HSE06 run on GaN (gallium mononitride), Tc substituting for Ga, charge +1, spin 1/2, about Cs symmetry, nucleus: Ga with 4 N at 1.93 to 1.97 Å, 3.26 Å from the atom with the most spin, mean of 2 alike (remark: the isotropic part lacks core polarization) finished: ⁶⁹Ga A-tensor eigenvalue of least magnitude = 4.62 MHz, intermediate-magnitude principal value of the ⁶⁹Ga hyperfine tensor = 5.33 MHz, largest-magnitude principal value of the ⁶⁹Ga hyperfine tensor = 8.62 MHz
HSE06 run on cubic AsGa, As_Ga–Ga_As pair, charge -1, spin 1/2, about C3v symmetry, nucleus: Ga with 1 Ga at 2.39 Å and 3 As at 2.47 to 2.50 Å, 4.63 Å from the atom with the most spin, mean of 3 alike (remark: this charge is never the stable one; rough, as it's sensitive to the k-mesh; the isotropic part lacks core polarization) finished: ⁶⁹Ga A-tensor eigenvalue of least magnitude = -8.39 MHz, intermediate-magnitude principal value of the ⁶⁹Ga hyperfine tensor = -9.56 MHz, largest-magnitude principal value of the ⁶⁹Ga hyperfine tensor = -10.1 MHz